| compound | space group | case | functional | remark | result |
|---|---|---|---|---|---|
| orthorhombic Li₂Rh₂H₃ | Cmmm, no. 65 | - | r²SCAN | - | formation energy -0.29 eV/atom |
| hexagonal ZnPCl | P6₃/mmc, no. 194 | - | r2SCANh | - | formation energy -0.75 eV/atom |
| monoclinic PrEu₂TaO₆ | P2₁/c, no. 14 | - | HSE | - | volume 14.8 Å³/atom |
| cubic Sc₃NCl₃ | I4₁32, no. 214 | wavelength: 1000, thickness: 10 | r²SCAN | - | yellowness b* 16; chroma C* 16; share of sunlight that a flat surface absorbs 58 %; transmittance of daylight through a film 10 nm thick 56 %; width of the hyperbolic range of photon energy 0.00 eV; contrast of the reflectance between polarisations at 1000 nm 0 points |
| Li2CdSi | F-43m | (311) surface | r2SCAN+rVV10 | perhaps lowered by a distortion | surface energy 0.91 J/m2 |
| trigonal Ag₃SO₄ | P3̄m1, no. 164 | - | r²SCAN | - | volume 15.1 Å³/atom |
| PdBr2 | Pnnm | temperature: 600, bands: hse06, carriers: electrons, doping: 19 | perturbation theory (r2SCAN) | - | electronic permittivity, as AMSET was given it 5.4 |
| rhombohedral La₄Pt₃ | R3̄c, no. 167 | - | r²SCAN | - | shear modulus 16 GPa; Young's modulus 44 GPa |